With r2SCAN, we obtain for a Ga atom (bonded to 4 O; 2.38 Å from the defect) at an O vacancy holding two H (charge +2; as one H on metal and a hydroxyl; the missing O was bonded to 3 Ga; nearest metals Ga at 1.9 Å, Ga at 2.3 Å, Ga at 2.5 Å, Ga at 2.7 Å and Ga at 2.9 Å) in amorphous Ga2O3 (remark: not checked against measurements; a learned potential made the glass; without the cell's charged background, about 0.2 eV higher per unit of positive charge; with the core hole its sign may differ) an initial-state contribution to the Ga 1s binding energy shift from the average over Ga atoms in the defect-free film of 0.37 eV and a Ga 1s binding energy shift in the initial-state approximation, relative to the same atom without the defect of 0.43 eV.
With r2SCAN, we obtain for a Ga atom (bonded to 4 O; 3.80 Å from the defect) at an O vacancy (charge +2; the missing O was bonded to 4 In; nearest metals In at 2.0 Å, In at 2.3 Å, In at 2.3 Å, In at 2.4 Å and Ga at 3.8 Å) in amorphous InGaZnO_x (In/Ga/Zn molar ratio 2/3/1) (remark: not checked against measurements; a learned potential made the glass; includes a lasting rearrangement of the glass; without the cell's charged background, about 0.2 eV higher per unit of positive charge; with the core hole its sign may differ) an initial-state contribution to the Ga 1s binding energy shift from the average over Ga atoms in the defect-free film of -0.23 eV and a Ga 1s binding energy shift in the initial-state approximation, relative to the same atom without the defect of -0.12 eV.
Calculations on a Ga atom (bonded to 4 O; 3.23 Å from the defect) at interstitial H (charge -1; as a hydroxyl; nearest metals Ga at 2.4 Å, Ga at 2.5 Å, Ga at 2.5 Å, In at 2.9 Å and Ga at 3.2 Å) in a-In-Ga-O (cation ratio In:Ga = 1:2) with r2SCAN (remark: not checked against measurements; a learned potential made the glass; metals trap two of the electrons, and in HSE06 such forms are almost never as stable as charge +1; without the cell's charged background, about 0.2 eV higher per unit of positive charge; with the core hole its sign may differ) yield an initial-state contribution to the Ga 1s binding energy shift from the average over Ga atoms in the defect-free film of -0.38 eV and a Ga 1s binding energy shift in the initial-state approximation, relative to the same atom without the defect of -0.29 eV.
With r2SCAN, we obtain for a Ga atom (bonded to 4 O; 3.60 Å from the defect) at an O vacancy (charge +2; the missing O was bonded to 2 Ga and 1 Zn; nearest metals Ga at 2.0 Å, Ga at 2.3 Å, Zn at 2.5 Å, Ga at 3.1 Å and Ga at 3.4 Å) in a-Ga-Zn-O (cation ratio Ga:Zn = 2:1) (remark: not checked against measurements; a learned potential made the glass; includes a lasting rearrangement of the glass; without the cell's charged background, about 0.2 eV higher per unit of positive charge; with the core hole its sign may differ) an initial-state contribution to the Ga 1s binding energy shift from the average over Ga atoms in the defect-free film of 0.26 eV and a Ga 1s binding energy shift in the initial-state approximation, relative to the same atom without the defect of 0.47 eV.
With r2SCAN, we obtain for a Ga atom (with a share of the trapped electrons; neighbours O at 1.89, 1.94 and 1.96 Å; nearest metal Ga at 2.55 Å; 1.41 Å from the defect) at an O vacancy (charge 0; the missing O was bonded to 3 Ga; nearest metals Ga at 1.4 Å, Ga at 1.7 Å, Ga at 2.8 Å, Ga at 3.1 Å and Ga at 3.3 Å) in a-In-Ga-O (cation ratio In:Ga = 1:5) (remark: not checked against measurements; a learned potential made the glass; includes a lasting rearrangement of the glass; with the core hole its sign may differ) an initial-state contribution to the Ga 1s binding energy shift from the average over Ga atoms in the defect-free film of -0.34 eV and a Ga 1s binding energy shift in the initial-state approximation, relative to the same atom without the defect of -0.12 eV.
Calculations on a Ga atom (bonded to 4 O; 3.74 Å from the defect) at interstitial H (charge -1; as a hydroxyl; nearest metals Zn at 2.6 Å, In at 2.7 Å, Ga at 3.4 Å, Ga at 3.5 Å and Zn at 3.6 Å) in low-density amorphous InGaZnO$_4$ (5.24 g/cm³) with r2SCAN (remark: not checked against measurements; a learned potential made the glass; metals trap two of the electrons, and in HSE06 such forms are almost never as stable as charge +1; includes a lasting rearrangement of the glass; without the cell's charged background, about 0.2 eV higher per unit of positive charge; with the core hole its sign may differ) yield an initial-state contribution to the Ga 1s binding energy shift from the average over Ga atoms in the defect-free film of -0.27 eV and a Ga 1s binding energy shift in the initial-state approximation, relative to the same atom without the defect of 0.09 eV.
Calculations on a Ga atom (bonded to 5 O; 3.95 Å from the defect) at an O vacancy holding one H (charge +1; as H on metal; the missing O was bonded to 1 In and 2 Ga; nearest metals Ga at 1.8 Å, Ga at 2.2 Å, In at 3.3 Å, In at 3.4 Å and Ga at 3.5 Å) in amorphous InGaZnO_x (In/Ga/Zn molar ratio 1/2/1) with r2SCAN (remark: not checked against measurements; a learned potential made the glass; without the cell's charged background, about 0.2 eV higher per unit of positive charge; with the core hole its sign may differ) yield an initial-state contribution to the Ga 1s binding energy shift from the average over Ga atoms in the defect-free film of -0.05 eV and a Ga 1s binding energy shift in the initial-state approximation, relative to the same atom without the defect of 0.01 eV.
With r2SCAN, we obtain for a Ga atom (bonded to 4 O; 3.58 Å from the defect) at interstitial H (charge -1; as H on metal; nearest metals Ga at 1.7 Å, In at 1.9 Å, In at 2.9 Å, In at 3.2 Å and Ga at 3.6 Å) in a-In-Ga-O (cation ratio In:Ga = 2:1) (remark: not checked against measurements; a learned potential made the glass; usually not the lowest form at this charge; without the cell's charged background, about 0.2 eV higher per unit of positive charge; with the core hole its sign may differ) an initial-state contribution to the Ga 1s binding energy shift from the average over Ga atoms in the defect-free film of 0.20 eV and a Ga 1s binding energy shift in the initial-state approximation, relative to the same atom without the defect of -0.06 eV.
With r2SCAN, we obtain for a Ga atom (bonded to 4 O; 3.29 Å from the defect) at interstitial H (charge -1; as H on metal; nearest metals Ga at 1.8 Å, In at 1.9 Å, Ga at 2.2 Å, Ga at 3.2 Å and Ga at 3.3 Å) in amorphous In-Ga-Zn oxide (In:Ga:Zn = 1:4:1) (remark: not checked against measurements; a learned potential made the glass; usually not the lowest form at this charge; includes a lasting rearrangement of the glass; without the cell's charged background, about 0.2 eV higher per unit of positive charge; with the core hole its sign may differ) an initial-state contribution to the Ga 1s binding energy shift from the average over Ga atoms in the defect-free film of 0.17 eV and a Ga 1s binding energy shift in the initial-state approximation, relative to the same atom without the defect of 0.20 eV.
Calculations on a Ga atom (bonded to 4 O; 2.86 Å from the defect) at interstitial H (charge -1; as H on metal; nearest metals Zn at 1.6 Å, Zn at 1.8 Å, Ga at 2.9 Å, Zn at 3.2 Å and Zn at 3.3 Å) in amorphous Ga-Zn oxide (Ga:Zn = 1:1) with r2SCAN (remark: not checked against measurements; a learned potential made the glass; usually not the lowest form at this charge; without the cell's charged background, about 0.2 eV higher per unit of positive charge; with the core hole its sign may differ) yield an initial-state contribution to the Ga 1s binding energy shift from the average over Ga atoms in the defect-free film of 0.40 eV and a Ga 1s binding energy shift in the initial-state approximation, relative to the same atom without the defect of 0.34 eV.
Calculations on a Ga atom (bonded to 4 O; 2.72 Å from the defect) at interstitial H (charge -1; as a hydroxyl; nearest metals Zn at 2.5 Å, Zn at 2.6 Å, Zn at 2.6 Å, Ga at 2.7 Å and In at 2.7 Å) in amorphous In-Ga-Zn oxide (In:Ga:Zn = 2:1:3) with r2SCAN (remark: not checked against measurements; a learned potential made the glass; it may ionize in a larger cell; metals trap two of the electrons, and in HSE06 such forms are almost never as stable as charge +1; without the cell's charged background, about 0.2 eV higher per unit of positive charge; with the core hole its sign may differ) yield an initial-state contribution to the Ga 1s binding energy shift from the average over Ga atoms in the defect-free film of 0.26 eV and a Ga 1s binding energy shift in the initial-state approximation, relative to the same atom without the defect of 0.13 eV.
Calculations on a Ga atom (bonded to 4 O; 3.54 Å from the defect) at an O vacancy holding one H (charge +1; as H on metal; the missing O was bonded to 1 Ga and 3 Zn; nearest metals Zn at 1.8 Å, Zn at 1.9 Å, Zn at 2.8 Å, Ga at 3.0 Å and Zn at 3.2 Å) in a-Ga-Zn-O (cation ratio Ga:Zn = 1:2) with r2SCAN (remark: not checked against measurements; a learned potential made the glass; includes a lasting rearrangement of the glass; without the cell's charged background, about 0.2 eV higher per unit of positive charge; with the core hole its sign may differ) yield an initial-state contribution to the Ga 1s binding energy shift from the average over Ga atoms in the defect-free film of 0.05 eV and a Ga 1s binding energy shift in the initial-state approximation, relative to the same atom without the defect of -0.02 eV.
With r2SCAN, we obtain for a Ga atom (bonded to 5 O; 3.61 Å from the defect) at an O vacancy (charge 0; the missing O was bonded to 3 In; nearest metals In at 1.6 Å, In at 2.2 Å, In at 2.6 Å, In at 2.8 Å and Ga at 3.0 Å) in a-In-Ga-O (cation ratio In:Ga = 3:1) (remark: not checked against measurements; a learned potential made the glass; with the core hole its sign may differ) an initial-state contribution to the Ga 1s binding energy shift from the average over Ga atoms in the defect-free film of 0.02 eV and a Ga 1s binding energy shift in the initial-state approximation, relative to the same atom without the defect of -0.05 eV.
With r2SCAN, we obtain for a Ga atom (bonded to 4 O; 2.97 Å from the defect) at an O vacancy (charge +2; the missing O was bonded to 1 Ga and 3 Zn; nearest metals Zn at 2.0 Å, Zn at 2.0 Å, Ga at 2.2 Å, Zn at 2.8 Å and Ga at 3.0 Å) in amorphous InGaZnO_x (In/Ga/Zn molar ratio 1/3/6) (remark: not checked against measurements; a learned potential made the glass; includes a lasting rearrangement of the glass; without the cell's charged background, about 0.2 eV higher per unit of positive charge; with the core hole its sign may differ) an initial-state contribution to the Ga 1s binding energy shift from the average over Ga atoms in the defect-free film of -0.49 eV and a Ga 1s binding energy shift in the initial-state approximation, relative to the same atom without the defect of 0.11 eV.
With r2SCAN, we obtain for a Ga atom (bonded to 4 O; 3.46 Å from the defect) at an O vacancy holding one H (charge +1; as H on metal; the missing O was bonded to 3 Ga; nearest metals Ga at 1.8 Å, Ga at 2.1 Å, Ga at 2.9 Å, Ga at 3.1 Å and Ga at 3.7 Å) in a-Ga-Zn-O (cation ratio Ga:Zn = 5:1) (remark: not checked against measurements; a learned potential made the glass; includes a lasting rearrangement of the glass; without the cell's charged background, about 0.2 eV higher per unit of positive charge; with the core hole its sign may differ) an initial-state contribution to the Ga 1s binding energy shift from the average over Ga atoms in the defect-free film of -0.33 eV and a Ga 1s binding energy shift in the initial-state approximation, relative to the same atom without the defect of -0.32 eV.
Calculations on a Ga atom (bonded to 4 O; to 5 O without the defect; 2.22 Å from the defect) at an O vacancy (charge 0; the missing O was bonded to 1 In and 2 Ga; nearest metals Ga at 1.4 Å, In at 1.9 Å, Ga at 2.2 Å, In at 3.6 Å and Ga at 3.7 Å) in a-In-Ga-O (cation ratio In:Ga = 1:1) with r2SCAN (remark: not checked against measurements; a learned potential made the glass; with the core hole its sign may differ) yield an initial-state contribution to the Ga 1s binding energy shift from the average over Ga atoms in the defect-free film of 0.24 eV and a Ga 1s binding energy shift in the initial-state approximation, relative to the same atom without the defect of 0.21 eV.
With r2SCAN, we obtain for a Ga atom (bonded to 4 O; 3.07 Å from the defect) at an O vacancy with one H 2.0 Å away (charge -1; as H on metal; the missing O was bonded to 3 In; the metals nearest to the vacant site are In at 1.7 Å, In at 1.7 Å, In at 2.2 Å, Ga at 3.6 Å and Ga at 3.6 Å) in amorphous InGaZnO_x (In/Ga/Zn molar ratio 3/1/2) (remark: not checked against measurements; a learned potential made the glass; metals trap two of the electrons, and in HSE06 such forms are almost never as stable as charge +1; without the cell's charged background, about 0.2 eV higher per unit of positive charge; with the core hole its sign may differ) an initial-state contribution to the Ga 1s binding energy shift from the average over Ga atoms in the defect-free film of 0.02 eV and a Ga 1s binding energy shift in the initial-state approximation, relative to the same atom without the defect of -0.08 eV.
Calculations on a Ga atom (neighbours O at 1.82, 1.87 and 1.90 Å; H at 1.65 Å; nearest metal In at 3.23 Å; 1.65 Å from the defect) at an O vacancy holding two H (charge +2; as one H on metal and a hydroxyl; the missing O was bonded to 2 In, 1 Ga and 1 Zn; nearest metals Zn at 1.8 Å, Ga at 1.9 Å, In at 2.8 Å, In at 2.8 Å and In at 3.2 Å) in amorphous In-Ga-Zn oxide (In:Ga:Zn = 3:2:1) with r2SCAN (remark: not checked against measurements; a learned potential made the glass; without the cell's charged background, about 0.2 eV higher per unit of positive charge; with the core hole its sign may differ) yield an initial-state contribution to the Ga 1s binding energy shift from the average over Ga atoms in the defect-free film of 0.48 eV and a Ga 1s binding energy shift in the initial-state approximation, relative to the same atom without the defect of 0.47 eV.
With r2SCAN, we obtain for a Ga atom (bonded to 4 O; 3.34 Å from the defect) at an O vacancy (charge 0; the missing O was bonded to 2 In and 2 Zn; nearest metals Zn at 1.6 Å, Zn at 1.7 Å, In at 2.0 Å, In at 2.3 Å and Ga at 3.3 Å) in amorphous InGaZnO_x (In/Ga/Zn molar ratio 5/1/3) (remark: not checked against measurements; a learned potential made the glass; the structure isn't a minimum in HSE06; with the core hole its sign may differ) an initial-state contribution to the Ga 1s binding energy shift from the average over Ga atoms in the defect-free film of 0.20 eV and a Ga 1s binding energy shift in the initial-state approximation, relative to the same atom without the defect of -0.01 eV.
With r2SCAN, we obtain for a Ga atom (neighbours O at 1.80, 1.85 and 1.89 Å; H at 1.64 Å; nearest metal In at 3.36 Å; 1.64 Å from the defect) at interstitial H (charge -1; as H on metal; nearest metals Ga at 1.6 Å, In at 2.0 Å, In at 3.1 Å, In at 3.3 Å and In at 3.4 Å) in amorphous InGaZnO_x (In/Ga/Zn molar ratio 4/1/1) (remark: not checked against measurements; a learned potential made the glass; usually not the lowest form at this charge; includes a lasting rearrangement of the glass; without the cell's charged background, about 0.2 eV higher per unit of positive charge; with the core hole its sign may differ) an initial-state contribution to the Ga 1s binding energy shift from the average over Ga atoms in the defect-free film of 0.23 eV and a Ga 1s binding energy shift in the initial-state approximation, relative to the same atom without the defect of 0.18 eV.
With r2SCAN, we obtain for a Ga atom (with a share of the trapped electrons; neighbours O at 1.84, 1.84 and 1.89 Å; nearest metal In at 2.74 Å; 1.67 Å from the defect) at an O vacancy with one H 3.6 Å away (charge -1; as H on metal; the missing O was bonded to 3 In; the metals nearest to the vacant site are Ga at 1.7 Å, In at 1.7 Å, In at 2.3 Å, In at 3.1 Å and In at 3.1 Å) in amorphous In-Ga-Zn oxide (In:Ga:Zn = 3:1:1) (remark: not checked against measurements; a learned potential made the glass; it may ionize in a larger cell; metals trap two of the electrons, and in HSE06 such forms are almost never as stable as charge +1; without the cell's charged background, about 0.2 eV higher per unit of positive charge; with the core hole its sign may differ) an initial-state contribution to the Ga 1s binding energy shift from the average over Ga atoms in the defect-free film of -0.14 eV and a Ga 1s binding energy shift in the initial-state approximation, relative to the same atom without the defect of 0.15 eV.
Calculations on a Ga atom (bonded to 4 O; 2.78 Å from the defect) at an O vacancy holding two H (charge +2; as one H on metal and a hydroxyl; the missing O was bonded to 2 In and 2 Zn; nearest metals In at 1.9 Å, Zn at 2.1 Å, Zn at 2.2 Å, Ga at 3.1 Å and In at 3.2 Å) in amorphous InGaZnO_x (In/Ga/Zn molar ratio 1/1/4) with r2SCAN (remark: not checked against measurements; a learned potential made the glass; without the cell's charged background, about 0.2 eV higher per unit of positive charge; with the core hole its sign may differ) yield an initial-state contribution to the Ga 1s binding energy shift from the average over Ga atoms in the defect-free film of 0.31 eV and a Ga 1s binding energy shift in the initial-state approximation, relative to the same atom without the defect of 0.14 eV.